First-principles data

With LAK, we obtain for a two-dimensional (2D) nanosheet of InTe (indium(II) telluride) a VBM depth below vacuum of 5.57 eV.
With DFT (PBEsol), we obtain for a sheet of AuBr a VBM depth below vacuum of 5.23 eV.